Computed values

With r2SCAN, we obtain for cubic strontium nickel tungstate (space group Fm-3m, cubic) (remark: doubtful) an effective mass of electrons of 0.81 m₀.

With r2SCAN+D3(BJ), we obtain for a 2D form of brucite-type H2CdO2 (thickness of 2 layers) an effective mass of electrons of 0.36 m₀.

With WC, we obtain for Ag10P2S8I3Cl (space group Cm, monoclinic) an effective mass of electrons of 0.19 m₀.

With PBE+D3(BJ), we obtain for Cu2Bi2Al2S3Cl8 (space group P6_3/m, hexagonal) an effective mass of electrons of 0.51 m₀.

Calculations on a 2D form of ordered W0.5Mo0.5Se2 (space group Pmmn, orthorhombic) (thickness 1 layer) with optB88-vdW yield an effective mass of electrons of 0.53 m₀.

With rev-vdW-DF2, we obtain for a 2D form of ordered InTe0.5Se0.5 (space group Cm, monoclinic) (thickness of 2 layers) an effective mass of electrons of 0.13 m₀.

Calculations on a 2D form of In4Te2SeS (space group Cm, monoclinic) (thickness 1 layer) with rev-vdW-DF2 yield an effective mass of electrons of 0.19 m₀.

Calculations on ordered Hf0.25Zr0.75O2 (space group I-42m, tetragonal) with PBEsol yield an effective mass of electrons of 0.79 m₀.

Calculations on In2AlGaS6 (space group R3) with PBE yield an effective mass of electrons of 0.09 m₀.

Calculations on a 2D form of InTe (indium monotelluride) (space group P-6m2, hexagonal) (thickness 1 layer) with PBE+D3(BJ) (remark: doubtful) yield an effective mass of electrons of 0.15 m₀.

Calculations on Ga3Al3AsP5 (space group Cm) with AM05 (remark: doubtful) yield an effective mass of electrons of 0.35 m₀.

Calculations on ZnCdC2O6 (space group R-3) with PBE+D3(BJ) yield an effective mass of electrons of 0.73 m₀.

Calculations on a sheet of Hf3ZrSSe7 (space group Cm) (1 layer) with PBE yield an effective mass of electrons of 0.30 m₀.

Calculations on W2Mo2SeSTe6 (space group Cm) with rev-vdW-DF2 yield an effective mass of electrons of 0.63 m₀.

With PBEsol, we obtain for BaCaH4Ge2O8 (space group I-4) an effective mass of electrons of 0.42 m₀.

With r2SCAN+D3(BJ), we obtain for Bi2Sb2S3TeSe2 (space group Pm, monoclinic) an effective mass of electrons of 0.18 m₀.

With PBE, we obtain for MgZn3Si4N8 (space group R-3m, rhombohedral) an effective mass of electrons of 0.40 m₀.

Calculations on ScTaO4 (scandium tantalate) (space group C2/m, monoclinic) with r2SCAN yield an effective mass of electrons of 0.94 m₀.

With LDA, we obtain for ordered SnS1.25Se0.75 (space group R3m, rhombohedral) an effective mass of electrons of 0.31 m₀.

With LDA, we obtain for ordered AlSb0.75As0.25 (space group P-43m, cubic) an effective mass of electrons of 0.17 m₀.

With LDA, we obtain for a 2D form of 6R-lead diiodide (thickness of 2 layers) an effective mass of electrons of 0.24 m₀.

Calculations on ordered AlAs0.75P0.25 (space group P-43m, cubic) with PBE yield an effective mass of electrons of 0.31 m₀.

Calculations on ilmenite-type lithium tantalate (space group R-3, rhombohedral) with r2SCAN yield an effective mass of electrons of 2.84 m₀.

Calculations on In3PAs2 (space group Imm2) with r2SCAN yield an effective mass of electrons of 0.04 m₀.